FeMgO2 (R-3m, No. 166), +1.6% (0001) biaxial strain; PET-OMat-S (machine-learned potential); ΔE vs. the undeformed cell 4.580 meV per atom; mean biaxial stress (tension positive) 4.519 GPa
Bi2Ni3Sn2 (C2/m, No. 12), -2% (010) biaxial strain; PET-OMat-S (machine-learned potential); ΔE vs. the undeformed cell 5.365 meV per atom; mean biaxial stress (tension positive) -2.272 GPa
3C-SiC (F-43m), +2.4% uniaxial strain along [001], other dimensions held; DFT (LDA); ΔE vs. the undeformed cell 6.994 meV per atom; σ (uniaxial, tension positive) 9.544 GPa
ZrNbN2 (P4/mmm), -1.2% biaxial strain in the (110) plane; SevenNet-l3i5 (machine-learned potential); ΔE vs. the undeformed cell 5.937 meV per atom; mean biaxial stress (tension positive) -6.983 GPa
SSe5Sn2Ti (P3m1, No. 156), +1.5% uniaxial deformation along [11-20]; DFT (LDA); ΔE vs. the undeformed cell 1.574 meV per atom; σ (uniaxial, tension positive) 1.555 GPa
zinc-blende cuprous chloride, -1.5% (110) biaxial strain; CHGNet 0.3.0+D3(BJ) (machine-learned potential); ΔE vs. the undeformed cell 1.995 meV per atom; mean biaxial stress (tension positive) -0.694 GPa
ordered In0.25Al0.75As (Cm, No. 8), +1% uniaxial deformation along [001]; SevenNet-l3i5+D3(BJ) (machine-learned potential); ΔE vs. the undeformed cell 0.592 meV per atom; σ (uniaxial, tension positive) 0.781 GPa
Si3Ge5 (Cm), +1.5% biaxial strain in the (001) plane; PET-OMat-S (machine-learned potential); ΔE vs. the undeformed cell 4.530 meV per atom; mean biaxial stress (tension positive) 2.086 GPa
In2AsSb (P-4m2), +3% biaxial strain in the (001) plane; DFT-PBEsol (remark: doubtful); ΔE vs. the undeformed cell 9.950 meV per atom
ordered Hf0.5Zr0.5N (C2/m, No. 12), +1% uniaxial deformation along [100]; PET-OMAD-S (machine-learned potential); ΔE vs. the undeformed cell 1.004 meV per atom; σ (uniaxial, tension positive) 2.757 GPa
titanium orthosilicate (P2, No. 3), +3% uniaxial deformation along [001]; DFT-PBEsol; ΔE vs. the undeformed cell 1.929 meV per atom; σ (uniaxial, tension positive) 1.420 GPa
ordered Sn0.3Ge0.6Si0.1 (R3m, No. 160), +0.5% (0001) biaxial strain; MACE-MPA-0 (machine-learned potential); ΔE vs. the undeformed cell 0.453 meV per atom; mean biaxial stress (tension positive) 0.543 GPa